First-principles data

At the HSE06 level, Bi₂O₂(SO₃) (P1) shows a computed direct gap E_g^dir of 3.82 eV.
At the HSE06 level, Ba4As2Se (Pnma) shows a computed direct gap E_g^dir of 1.60 eV and a computed band gap including spin-orbit coupling of 1.59 eV.